rev-vdW-DF2//r2SCAN+rVV10 predicts that the reaction Al* + 3 F* + 2 SiI4(g) → Al vacancy + AlFI2(g) + 2 SiFI3(g) at a top Al atom (originally bonded to 3 O and 3 F) on fluorinated α-Al2O3(0001), with 15.3 F per nm² (1.37 nm² cell) (remark: r2SCAN+rVV10 missed its lab check on which materials etch) has an overall reaction energy, normalized per atom removed of 3.69 eV.
r2SCAN+rVV10 gives the reaction Al* + 3 F* + 2 Zn(C2H5)2(g) → Al vacancy + AlF(C2H5)2(g) + 2 ZnF(C2H5)(g) at a top Al atom (originally bonded to 5 F) on amorphous AlF3 model (lateral cell area of 1.39 nm²) (remark: this method missed its lab check on which materials etch; one site of one small amorphous model) an overall reaction energy, normalized per atom removed of 5.76 eV.
rev-vdW-DF2//r2SCAN+rVV10 predicts that the reaction Hf* + 4 F* + 2 HI(g) → Hf vacancy + HfF2I2(g) + 2 HF(g) at a top Hf atom (originally bonded to 5 F and 1 O) on a-HfO2 with 6.7 F/nm² (lateral cell area of 1.19 nm²) (remark: r2SCAN+rVV10 missed its lab check on which materials etch; one patch of a glass that a learned potential made; the surface is metastable, as it has a lower form) has an overall reaction energy, normalized per atom removed of 4.13 eV.
RPBE//r2SCAN+rVV10 gives the etch reaction HfF4(s) + 4 CH3OH(g) → Hf(OCH3)4(g) + 4 HF(g) of bulk HfF4 crystal [C2/c] (remark: only r2SCAN+rVV10 has a lab check's verdict) an overall reaction energy, normalized per atom removed of 2.59 eV.
HSE06-D3(BJ)//r2SCAN+rVV10 gives the reaction Hf* + 4 F* + HCl(g) → Hf vacancy + HfF3Cl(g) + HF(g) at a top Hf atom (originally bonded to 6 F) on amorphous HfF4 model (lateral cell area of 1.39 nm²) (remark: r2SCAN+rVV10 missed its lab check on which materials etch; one site of one small amorphous model) an overall reaction energy, normalized per atom removed of 2.85 eV.
HSE06-D3(BJ)//r2SCAN+rVV10 gives the reaction La* + 3 F* + 3 SiBr4(g) → La vacancy + LaBr3(g) + 3 SiFBr3(g) at a top La atom (originally bonded to 9 F) on LaF3 (0001) surface (lateral cell area of 1.33 nm²) (remark: r2SCAN+rVV10 missed its lab check on which materials etch) an overall reaction energy, normalized per atom removed of 4.39 eV.